Calculations on Ga3AlN3As (space group Pm) (+2.4% biaxial strain in the (001) plane, other dimensions held) with mBEEF yield a D(E) averaged from about 0.2 eV below to about 0.2 eV above E<sub>F</sub> of 0.038 states/eV per atom.

With r²SCAN+SOC, we obtain for tetragonal Au1 Nb1 Ti2 (space group P4/mmm, No. 123) a D(E) averaged from about 0.2 eV below to about 0.2 eV above E<sub>F</sub> of 1.034 states/eV per atom and an average v<sub>F</sub> of 3.291 10⁵ m/s.

With TASK, we obtain for tetragonal Cu1 Hf1 Zn6 (space group P4/mmm, No. 123) a D(E) averaged from about 0.2 eV below to about 0.2 eV above E<sub>F</sub> of 0.253 states/eV per atom.

With DFT (PBEsol), we obtain for tetragonal Cu4 Hg1 (space group I4/m, No. 87) (+2% uniaxial strain along [110]) a D(E) averaged from about 0.2 eV below to about 0.2 eV above E<sub>F</sub> of 0.287 states/eV per atom, a strain energy E<sub>s</sub> of 1.147 meV per atom and a stress along the uniaxial loading direction (positive for tension) of 1.439 GPa.

Calculations on NiAs-type PdTe (+1% biaxial strain in the (0001) plane) with WC yield a D(E) averaged from about 0.2 eV below to about 0.2 eV above E<sub>F</sub> of 0.529 states/eV per atom and an average v<sub>F</sub> of 5.724 10⁵ m/s.

With DFT-LDA, we obtain for hexagonal Ge1 Hg1 Se1 Te1 (space group P-6m2, No. 187) a D(E) averaged from about 0.2 eV below to about 0.2 eV above E<sub>F</sub> of 0.082 states/eV per atom.

Calculations on Hf2Mo (space group P4/mmm) with DFT (r2SCAN) yield a D(E) averaged from about 0.2 eV below to about 0.2 eV above E<sub>F</sub> of 1.402 states/eV per atom, a direction-averaged Drude plasma frequency of 5.021 eV, a Drude plasma frequency for light polarized in the basal plane of 5.571 eV, a c-axis unscreened plasma energy of 3.680 eV, a directionally averaged resistivity–mean free path product of 7.735 10⁻¹⁶ Ω m² and a ρ<sub>0λ</sub> within the basal plane of 6.098 10⁻¹⁶ Ω m².

Calculations on BaMnSi (space group P4/nmm) with DFT-LDA yield a D(E) averaged from about 0.2 eV below to about 0.2 eV above E<sub>F</sub> of 1.135 states/eV per atom, a spin polarization ratio near the Fermi energy of -34.84 % and a largest on-site spin moment of 2.293 μ_B.

Calculations on NiCuAg3 (space group Cm) (at 8 GPa) with DFT (r2SCAN) yield a D(E) averaged from about 0.2 eV below to about 0.2 eV above E<sub>F</sub> of 0.391 states/eV per atom.

With hybrid DFT (HSE06), we obtain for SrNi2Si2 (space group I4/mmm) a D(E) averaged from about 0.2 eV below to about 0.2 eV above E<sub>F</sub> of 0.447 states/eV per atom.

Calculations on tetragonal Al5 Ni2 Ru3 (space group P4/mmm, No. 123) with rSCAN yield a D(E) averaged from about 0.2 eV below to about 0.2 eV above E<sub>F</sub> of 0.535 states/eV per atom.

With rSCAN, we obtain for BaPtGa (space group P-6m2) a D(E) averaged from about 0.2 eV below to about 0.2 eV above E<sub>F</sub> of 0.742 states/eV per atom and an average v<sub>F</sub> of 4.473 10⁵ m/s.